Computed values

HISS+SOC predicts that Sr₂Ag₂LiNaS₄ [Cm] (remark: doubtful: it includes the strain energy of another functional's geometry) has an energy of mixing from NaLi3Sr2S4 and NaAg3Sr2S4 in the Cm structure of -6.973 meV/atom.